Computed values

r2SCAN+U run on orthorhombic CoFeO(PO4) in Pnma, #62 finished: Curie Weiss temperature = -367 K
r2SCAN+rVV10 run on hexagonal TlCu(CO3)(OH) in P6_3/m, #176 finished: electron density of states mass = 14 m_e, effective density of conduction states at 300 K = 1.3e+21 per cm³, distance to the next conduction band of its spin = 0.00 eV, distance to the conduction bottom of the other spin = 1.33 eV, hole mass = 4.2 m_e, hole density of states mass = 4.2 m_e
r2SCAN+rVV10 shifted to the HSE06 gap run on tetragonal RbK2CdBr5 in I4/mcm, #140 finished: refractive index at 589 nm (across c) = 1.77, refractive index at 589 nm (along c) = 1.79
r2SCAN run on Heusler ScPd2In finished: electrons per atom (filled shells, Sc 3d) = 1.7, band centre from the Fermi level (filled shells, Sc 3d) = -2.54 eV, electrons per atom (filled shells, Pd 4d) = 9.3, band centre from the Fermi level (filled shells, Pd 4d) = -3.37 eV, electrons per atom (filled shells, In 5s) = 1.2, band centre from the Fermi level (filled shells, In 5s) = -6.27 eV